First-principles data

gaseous Rh(CO)2, name: dicarbonylrhodium by ωB97M-V//ωB97X-D3(BJ) (remark: a ground state's spin is unsure; spin-contaminated) -> energy of the relaxed cation relative to the cation at the neutral geometry -0.39 eV
gaseous MoH4, name: molybdenum tetrahydride by ωB97M-V//ωB97X-D3(BJ) -> energy change of the cation on relaxation from the neutral geometry (with rearrangement) -1.53 eV, energy change of the anion on relaxation from the neutral geometry -0.52 eV